Computed values

cubic ScAgCdAl (No. 216) was studied in GGA-PBEsol, where its atomic volume equals 18.3 Å³ per atom.
Within PBEsol+D3(BJ), monoclinic sodium hydrosulfide (NaSH) (No. 11) is found to have an atomic volume of 15.5 Å³ per atom.